{"formula": "Al3Ti", "sg": "I4/mmm", "case": "randomly distributed Ti vacancies, D022 structure, 6.2 per 100 lattice sites, or 25% of the Ti sites", "xc": "DFT (PBEsol)", "d_min(Ti–Ti) [Å]": 3.76, "smallest separation between any titanium atom and its nearest aluminum neighbour [Å]": 2.68, "d_min(Al–Al) [Å]": 2.64}
{"formula": "TiSi2", "sg": "Cmcm", "case": "Ti randomly substituted for Si, 6.1 per 100 lattice sites, or 9% of the Si sites", "xc": "DFT (PBEsol)", "d_min(Ti–Ti) [Å]": 2.46, "smallest separation between any titanium atom and its nearest silicon neighbour [Å]": 2.46, "d_min(Si–Si) [Å]": 2.34}
{"formula": "Ta2N", "sg": "P-3m1", "case": "Ti randomly substituted for Ta, 3.0 per 100 lattice sites, or 5% of the Ta sites", "xc": "DFT (PBEsol)", "d_min(Ti–Ti) [Å]": 2.94, "smallest separation between any titanium atom and its nearest nitrogen neighbour [Å]": 2.09, "smallest separation between any titanium atom and its nearest tantalum neighbour [Å]": 2.96, "d_min(N–N) [Å]": 2.98, "smallest separation between any nitrogen atom and its nearest tantalum neighbour [Å]": 2.14, "d_min(Ta–Ta) [Å]": 2.92}